compound	symmetry	case	functional	electron effective mass m* [m0]
tetragonal Cs₂TlCl₅	I4mm	-	HLE16	1.33
trigonal SnY₄S₇	P3̄m1	-	SCAN+rVV10	0.46
YSc2GaN4	P1	P1 order with 54% unlike pairs	DFT-r2SCAN	0.36
hexagonal BaHSeBr	P6₃mc	-	DFT-PBEsol	0.73